Simulation summary

At the DFT-PBEsol level, ScIr2RhB2 [Cmmm] shows a ΔE_f of -0.65 eV/atom.
According to PET-OMat-S (machine-learned potential), CsI4Li2Rb [Imm2] has a ΔE_f of -1.48 eV/atom.
According to DFT (LDA), CdPt3 [P4/mmm] has a ΔE_f of -0.13 eV/atom.
At the DFT-PBEsol level, Au5Sr [F-43m] shows a ΔE_f of -0.41 eV/atom.
At the DFT-r2SCAN level, Ag4Au3 [Immm] shows a ΔE_f of -0.08 eV/atom.
According to DFT (LDA), RbLiGa2S4 [I-4] (remark: doubtful: it includes the strain energy of another functional's geometry) has a ΔE_f of -1.02 eV/atom.
At the vdW-DF2 level, HfPd2Pt [P4/mmm] shows a ΔE_f of -0.87 eV/atom.
At the DFT-PBEsol level, AlInPt2Zn4 [P-6m2] shows a ΔE_f of -0.36 eV/atom.
According to DFT-r2SCAN, Au2Se3Si [Cc] has a ΔE_f of -0.21 eV/atom.
According to DFT (LDA), Br6InRh [C2] (remark: doubtful: it includes the strain energy of another functional's geometry) has a ΔE_f of -0.96 eV/atom.
At the PET-OMat-S (machine-learned potential) level, N3Ta2Zr [P-62c] shows a ΔE_f of -1.31 eV/atom.
At the SevenNet-0 (machine-learned potential) level, hexagonal O3Y2 [P-3m1] shows a ΔE_f of -3.52 eV/atom. Experimentally, O3Y2 (Ia-3) has a formation enthalpy of -1906.7 kJ/mol.
According to MACE-MPA-0 (machine-learned potential), B2NP [P-4m2] (remark: doubtful: it relaxed to a cell whose proportions differ from the given one's by over 8%) has a ΔE_f of -0.31 eV/atom.
At the optB88-vdW level, As6BGa3In2 [Pmm2] shows a ΔE_f of -0.10 eV/atom.
According to mBEEF, Au6BiIn3Sb2 [P1] (remark: doubtful: it includes the strain energy of another functional's geometry) has a ΔE_f of -0.20 eV/atom.
At the DFT-PBEsol level, C5NbSi3Ta [P3m1] shows a ΔE_f of 0.05 eV/atom.